LDA run on cubic SrHfO3 [Pm-3m] finished: energy relative to the I4/mcm phase = 42.68 meV per atom